Calculated properties

With r²SCAN on HSE06 geometries, we obtain for Sb on the N site in beta-Si3N4 (charge +1, spin 1/2, on the N site with 3 Si at a mean 1.74 Å, about Cs symmetry, nucleus: N with 3 Si at 1.72 to 1.76 Å, 2.87 Å from the atom with the most spin, mean of 2 alike) (remark: this charge is never the stable one; in a test radical the isotropic part was over 25% off the all-electron value) an isotropic ¹⁴N hyperfine coupling a of 13.5 MHz and an axial ¹⁴N hyperfine coupling b (A∥ = a + 2b) of 2.88 MHz.